Relaxed structures from a DFT study of As on Ga's site near the interface of Al2O3 on cation-terminated In0.5Ga0.5As(001)

They can include metastable forms and reference structures, such as a clean host or a free molecule. Learned potentials proposed many of the starting structures, and made any amorphous part.

A periodic cell (Al116As97Ga55H4In56O196, charge +1, net moment 1 μB), relaxed in HSE06:
524
Lattice="11.849 11.7451 0 -11.849 11.7451 0 0.4268 0.5867 31.418" pbc="T T T"
In -5.333 5.623 0.016
In -5.33 17.373 0.019
Ga -2.758 3.126 0.081
O -3.991 10.571 0.12
O 7.857 10.57 0.12
In -11.358 11.849 0.058
In 0.494 11.851 0.054
Ga -2.755 14.876 0.081
Ga 2.666 3.307 0.228
Ga 2.668 15.052 0.226
In -0.42 6.6 0.267
In -0.421 18.351 0.267
In -5.709 11.792 0.451
In 6.141 11.793 0.453
Ga -8.925 9.165 0.837
Ga 2.926 9.164 0.838
Ga -2.884 9.259 0.824
Ga 8.966 9.263 0.828
As 4.399 4.741 1.52
As 4.399 16.483 1.517
As -1.581 4.704 1.652
As -4.307 7.444 1.746
As -4.196 13.542 1.653
As 7.654 13.54 1.655
As -1.585 16.457 1.655
As 1.558 7.464 1.82
As -10.152 13.405 1.823
As 1.698 13.403 1.82
As -4.31 19.195 1.752
As 1.555 19.212 1.821
As -1.298 10.765 1.863
As 10.55 10.769 1.865
As -7.413 10.625 2.007
As 4.437 10.622 2.01
In 0.062 3.212 3.106
In -5.908 15.007 3.065
In 0.069 14.968 3.091
In 5.938 15.004 3.066
Ga -2.948 6.056 3.241
Ga 3.119 6.083 3.192
Ga -2.817 12.1 3.207
Ga 9.033 12.101 3.221
Ga -2.942 17.82 3.249
Ga 3.117 17.827 3.184
In -5.844 8.945 3.258
In 6.015 8.959 3.275
In 0.092 9.112 3.293
In 0.091 20.862 3.295
Ga -8.829 12.09 3.398
Ga 3.022 12.09 3.396
As 1.702 4.624 4.628
As -4.205 10.522 4.608
As 7.647 10.53 4.625
As 1.699 16.373 4.625
As -1.522 1.839 4.706
As -4.314 4.612 4.69
As -7.497 7.593 4.729
As -1.525 7.563 4.664
As 4.354 7.597 4.734
As 4.479 13.546 4.716
As -7.369 13.552 4.718
As -1.52 13.585 4.692
As -4.318 16.368 4.692
As -1.532 19.328 4.676
As -10.158 10.54 4.787
As 1.694 10.531 4.788
In 0.052 0.31 6.149
In -5.862 6.122 6.149
In 0.115 6.116 6.108
Ga -2.909 9.032 6.101
Ga 8.976 9.079 6.141
In -5.821 11.951 6.098
In 6.055 11.992 6.122
In 0.078 12.087 6.126
In 0.121 17.88 6.098
Ga -2.909 3.219 6.189
Ga 3.051 3.217 6.168
In 5.996 6.141 6.164
Ga -8.815 9.074 6.224
Ga 3.048 9.081 6.238
Ga -2.871 14.999 6.164
Ga 3.059 14.969 6.157
As 1.677 1.75 7.627
As -1.502 4.687 7.615
As 4.406 4.683 7.641
As -4.256 7.604 7.614
As 1.665 7.589 7.641
As 7.594 7.627 7.618
As -1.489 10.505 7.558
As -7.424 10.563 7.637
As 4.444 10.565 7.638
As 10.327 10.557 7.614
As -4.279 13.496 7.606
As 1.692 13.496 7.629
As 7.604 13.463 7.645
As 4.404 16.424 7.644
As -1.5 16.454 7.617
As 1.662 19.339 7.647
In 0.074 3.209 9.101
Ga -2.867 6.145 9.079
Ga 3.045 6.14 9.113
In -5.865 9.055 9.076
In 0.079 9.06 9.115
In 6.01 9.085 9.115
Ga -8.814 12.027 9.094
As -2.863 12.006 9.111
Ga 3.064 12.027 9.095
Ga 8.977 12.006 9.112
In -5.859 14.977 9.134
In 0.103 14.986 9.072
In 6.01 14.951 9.095
Ga -2.866 17.924 9.081
Ga 3.046 17.887 9.102
In 0.058 20.831 9.084
As -10.195 10.556 10.546
As 1.667 10.557 10.544
As -4.233 4.692 10.552
As 1.657 4.7 10.567
As -1.507 7.589 10.578
As 4.422 7.591 10.575
As -4.278 10.498 10.615
As 7.612 10.538 10.581
As -7.454 13.5 10.571
As -1.459 13.538 10.636
As 4.414 13.499 10.571
As 10.348 13.475 10.58
As -4.233 16.46 10.555
As 1.664 16.453 10.576
As 4.423 19.33 10.58
As -1.506 19.355 10.581
Ga -2.859 3.235 12.021
Ga 3.022 3.244 12.019
Ga 3.01 9.05 11.988
Ga 8.96 9.053 12.047
In -5.824 12.091 12.047
In 6.049 12.055 12.027
Ga 3.036 14.982 12.009
Ga 3.004 20.802 11.977
In -5.799 6.146 12.07
In 0.096 6.149 12.093
In 6.041 6.165 12.081
Ga -2.856 9.018 12.071
In 0.113 11.981 12.096
In 11.935 12.01 12.072
Ga -2.889 15.03 12.059
In 0.092 17.913 12.084
As -7.448 10.52 13.365
As 4.397 10.526 13.365
As 1.651 1.821 13.493
As -1.488 4.657 13.548
As 4.418 4.673 13.493
As -1.53 10.503 13.514
As 10.319 10.505 13.504
As -4.225 13.567 13.506
As 1.654 13.575 13.494
As 7.624 13.561 13.493
As 4.419 16.415 13.491
As -4.203 7.583 13.589
As 1.665 7.652 13.557
As -1.48 16.423 13.56
As -4.199 19.34 13.587
As 1.668 19.402 13.556
Ga -8.773 12.03 14.773
Ga 3.078 12.029 14.775
In -5.86 9.151 14.896
In 5.987 9.155 14.895
Ga -2.86 12.051 14.917
Ga 8.988 12.05 14.905
Ga 3.058 17.878 14.948
Ga 3.057 6.133 14.954
In -5.881 14.964 15.018
In 5.976 14.955 15.005
In 0.085 3.235 15.101
Ga -2.821 6.07 15.088
In -0.031 9.006 15.073
In 0.086 14.985 15.105
Ga -2.827 17.835 15.092
In -0.036 20.761 15.063
As -10.25 10.719 16.227
As 1.597 10.72 16.228
As -4.4 10.775 16.316
As 7.448 10.778 16.315
As -7.327 13.233 16.342
As 4.521 13.236 16.34
As 4.506 7.585 16.384
As 4.507 19.327 16.383
As 1.765 4.714 16.497
As -1.474 13.361 16.495
As 10.373 13.358 16.493
As -4.207 16.303 16.537
As 7.64 16.297 16.535
As 1.766 16.463 16.498
As -1.451 7.454 16.685
As -1.449 19.209 16.686
Ga 2.903 9.069 17.419
Ga 2.903 20.813 17.418
Ga -3.086 9.121 17.503
Ga 8.761 9.127 17.503
Ga -8.768 14.665 17.644
Ga 3.082 14.666 17.643
In -5.431 6.459 17.805
In 6.415 6.463 17.806
In 0.417 0.518 18.022
In 0.42 12.261 18.024
Ga -2.978 14.58 18.018
Ga 8.873 14.577 18.017
O 1.536 8.015 18.163
O 1.538 19.76 18.164
In 0.508 6.203 18.317
In 6.099 12.149 18.296
In -5.751 12.151 18.299
In 0.503 17.952 18.317
O -4.463 8.173 18.392
O 7.386 8.175 18.394
O 1.63 2.137 18.592
O 1.629 13.884 18.59
O -3.99 13.248 18.935
O 7.859 13.247 18.935
H -2.209 3.729 19.029
O -7.499 15.088 18.953
O 4.35 15.089 18.952
H -2.207 15.475 19.029
O -9.004 10.028 19.094
O 2.843 10.028 19.095
O -3.076 10.168 19.121
O 8.771 10.17 19.123
O 3.392 6.028 19.521
O 3.393 17.774 19.52
Al 1.382 8.996 19.601
O -7.485 12.458 19.602
O 4.364 12.458 19.601
Al 1.383 20.742 19.6
O -6.09 10.273 19.675
O 5.758 10.271 19.676
O 0.746 4.636 19.767
Al 4.598 4.846 19.801
Al -4.604 9.307 19.763
Al 7.245 9.308 19.764
O 0.746 16.382 19.766
Al 4.598 16.591 19.8
O -5.764 17.587 19.79
O 6.086 17.586 19.789
O -0.311 9.355 19.853
O -0.183 11.782 19.939
O 11.666 11.782 19.938
O -0.31 21.1 19.853
Al 1.181 2.97 20.08
Al -1.632 10.648 20.134
Al 10.217 10.648 20.133
Al 1.18 14.717 20.079
Al -7.779 10.8 20.15
Al 4.07 10.801 20.15
O -0.03 6.968 20.466
O -0.032 18.713 20.465
Al -7.442 14.003 20.585
Al 4.408 14.003 20.584
O -0.352 2.511 20.824
Al -3.804 13.229 20.759
Al 8.045 13.229 20.758
O -0.352 14.256 20.823
O -5.542 13.96 20.904
O 6.307 13.961 20.904
Al 3.128 6.819 21.004
O 2.302 8.328 20.953
Al 3.128 18.564 21.003
O 2.301 20.073 20.952
O 2.632 2.942 21.093
O -2.245 12.24 21.118
O 9.605 12.241 21.119
O 2.632 14.687 21.092
O -4.625 8.216 21.194
O 7.224 8.216 21.195
Al 0.488 5.524 21.251
Al -0.807 8.349 21.34
Al 0.488 17.269 21.25
Al -0.807 20.094 21.339
Al -5.618 6.718 21.359
Al 6.231 6.718 21.36
O -2.228 9.539 21.405
O -7.062 15.775 21.382
O 4.786 15.775 21.381
O -2.228 21.284 21.405
O -3.246 14.849 21.501
O 8.603 14.849 21.501
Al -0.394 12.599 21.631
Al 11.455 12.598 21.63
O -8.624 10.63 21.798
O 3.225 10.63 21.798
Al -1.519 3.291 21.946
O -4.468 11.94 21.928
O 7.381 11.94 21.927
Al -1.519 15.037 21.946
Al -5.104 15.439 21.914
Al 6.746 15.439 21.914
O 2.152 5.668 21.995
O 4.585 6.932 21.986
O 2.152 17.414 21.994
O 4.585 18.678 21.985
O -0.857 4.916 22.235
O -7.506 12.947 22.173
O 4.343 12.947 22.173
O -0.856 16.661 22.235
Al 3.1 4.091 22.44
O -10.567 12.677 22.384
O 1.282 12.677 22.384
Al 3.1 15.836 22.439
O -4.883 17.189 22.354
O 6.966 17.189 22.354
O -1.917 7.396 22.468
Al -3.32 8.555 22.492
O 0.376 9.05 22.525
Al 2.192 9.258 22.47
O -1.917 19.141 22.468
Al -3.319 20.3 22.491
O 0.376 20.794 22.525
Al 2.193 21.003 22.47
Al -5.827 12.843 22.615
Al 6.022 12.843 22.615
Al -2.831 11.497 22.806
Al 9.018 11.497 22.806
Al -8.943 12.117 22.816
Al 2.906 12.117 22.816
O -0.947 11.438 23.015
O 10.903 11.438 23.015
O -0.805 2.323 23.251
O -0.805 14.067 23.25
O -5.285 14.444 23.36
O 6.564 14.444 23.36
Al -1.535 6.038 23.492
Al -1.535 17.783 23.492
O 1.64 3.751 23.609
O 2.92 8.104 23.628
O 1.64 15.497 23.608
O 2.92 19.85 23.628
O 4.19 4.762 23.696
O -3.264 9.964 23.66
O 8.586 9.964 23.66
O 4.19 16.508 23.695
Al 1.071 2.065 23.787
Al 3.842 6.566 23.802
O -4.213 7.691 23.83
Al -0.007 10.225 23.81
Al 1.072 13.811 23.787
Al 3.842 18.312 23.801
O -4.213 19.436 23.83
Al -0.007 21.97 23.81
Al -4.533 5.99 24.039
O -2.968 12.907 23.956
O 8.881 12.907 23.956
Al -4.533 17.735 24.04
O 1.825 10.331 24.062
O 1.826 22.077 24.061
O -2.863 5.182 24.242
O -2.863 16.928 24.242
O -0.062 6.364 24.439
O -5.639 12.212 24.381
O 6.21 12.211 24.381
O -9.019 13.034 24.357
O 2.83 13.034 24.357
O -0.062 18.109 24.439
Al -4.473 13.522 24.598
Al 7.376 13.521 24.597
Al 1.218 5.113 24.726
O 5.309 6.814 24.739
Al 1.218 16.858 24.725
O 5.309 18.559 24.739
Al -1.505 13.434 24.909
Al 10.344 13.434 24.909
Al -3.64 8.945 25.091
Al 8.208 8.945 25.09
Al 2.434 8.979 25.089
Al 2.434 20.725 25.088
O 0.273 1.464 25.234
O 2.664 5.944 25.25
O -0.791 9.561 25.234
O 0.273 13.21 25.234
Al -6.78 16.418 25.242
Al 5.068 16.418 25.242
O -5.018 16.538 25.243
O 6.831 16.538 25.242
O 2.664 17.689 25.249
O -0.791 21.306 25.234
O -5.462 9.554 25.399
O 6.387 9.553 25.399
O -2.342 7.569 25.547
O -2.342 19.314 25.547
Al -3.283 4.147 25.714
Al -0.414 7.774 25.7
Al -3.283 15.893 25.714
Al -0.414 19.519 25.7
O -1.581 3.366 25.789
O -1.581 15.112 25.788
Al -6.421 8.166 25.894
Al 5.427 8.166 25.895
Al -5.735 11.236 25.861
Al 6.114 11.236 25.861
Al -8.125 13.223 25.881
Al 3.724 13.223 25.88
O -7.201 14.791 25.965
O 4.648 14.791 25.965
O -3.981 14.269 26.058
O 7.868 14.269 26.058
O 1.278 8.317 26.207
O 3.758 8.766 26.208
O 1.279 20.062 26.206
O 3.759 20.512 26.207
O 1.063 4.317 26.309
O -2.066 12.253 26.286
O 9.783 12.253 26.286
O 1.063 16.062 26.308
O -7.235 11.829 26.544
O 4.613 11.829 26.544
O -3.221 9.704 26.684
O 8.628 9.704 26.683
Al -1.529 10.512 26.691
Al 10.32 10.511 26.691
Al 0.769 1.059 26.838
Al 0.769 12.805 26.838
O 4.558 5.372 26.906
O 4.558 17.117 26.906
Al 2.647 5.116 27.014
O -0.682 6.576 27.05
Al -2.444 6.659 27.049
Al 2.647 16.862 27.013
O -0.682 18.322 27.05
Al -2.444 18.404 27.049
Al -0.398 3.673 27.09
O -5.25 7.48 27.084
O 6.598 7.48 27.085
O 0.277 11.187 27.058
O -9.426 13.242 27.12
O 2.423 13.243 27.119
Al -0.398 15.419 27.09
O 0.277 22.931 27.057
O -4.869 12.061 27.215
O 6.98 12.061 27.215
O -3.105 5.054 27.254
O -3.104 16.799 27.254
Al -3.358 13.037 27.373
Al 8.491 13.037 27.373
Al 2.631 8.104 27.587
Al 2.631 19.85 27.586
Al -6.973 15.425 27.731
Al 4.876 15.425 27.73
O -0.266 2.078 27.874
O -0.266 13.824 27.874
O 1.95 6.463 27.979
Al -4.184 8.843 28.025
Al 7.664 8.844 28.024
O 1.95 18.209 27.979
Al 5.623 6.342 28.125
Al 5.622 18.087 28.124
O 3.126 3.822 28.205
O -0.994 9.462 28.206
O 3.126 15.568 28.204
O -0.994 21.206 28.206
Al -6.41 12.138 28.349
Al 5.44 12.138 28.35
Al 0.291 6.212 28.441
O 4.195 7.574 28.398
Al 0.291 17.959 28.441
O 4.195 19.32 28.396
O -2.957 7.471 28.461
O -5.746 9.709 28.453
O 6.101 9.709 28.452
O -6.915 13.86 28.473
O 4.934 13.86 28.472
O -3.046 14.428 28.531
O 8.802 14.427 28.531
O -5.564 16.372 28.472
O 6.284 16.372 28.472
O -2.957 19.216 28.461
Al 0.396 10.422 28.607
Al 0.396 22.167 28.607
O -0.073 4.503 28.684
O 1.992 9.539 28.675
Al 3.105 13.714 28.75
Al -3.824 15.976 28.716
Al 8.024 15.976 28.716
O -0.073 16.249 28.684
O 1.991 21.284 28.674
O -2.595 12.073 28.838
O 9.254 12.073 28.838
Al -8.745 13.714 28.751
O -8.109 11.916 29.138
O 3.74 11.916 29.139
Al -1.251 13.148 29.227
Al 10.6 13.146 29.228
Al -1.827 8.479 29.447
Al -6.628 8.569 29.422
Al 5.221 8.569 29.422
Al -1.829 20.226 29.447
O -3.371 9.513 29.503
O 8.476 9.514 29.501
O -0.376 7.193 29.675
Al -8.794 10.485 29.745
Al 3.056 10.484 29.746
O -0.066 11.773 29.717
O -0.377 18.939 29.675
O -0.065 23.517 29.717
O -5.658 7.109 29.754
O 6.191 7.109 29.755
Al -3.772 11.162 29.77
Al 8.077 11.162 29.771
O -5.319 12.044 29.832
O 6.53 12.044 29.833
O 1.744 2.137 29.917
O 1.743 13.882 29.915
Al 0.652 3.535 30.014
Al 0.653 15.281 30.013
O -3.531 4.749 30.442
O -3.53 16.495 30.442
O -0.948 2.68 30.559
O -7.648 9.386 30.572
O 4.201 9.386 30.573
O -0.949 14.427 30.56
H -7.696 15.005 30.686
H 4.152 14.999 30.685
O 1.494 4.642 31.073
O 1.495 16.385 31.074
O -1.392 8.786 31.18
O -9.685 10.782 31.231
O 2.164 10.782 31.232
O -1.396 20.532 31.18
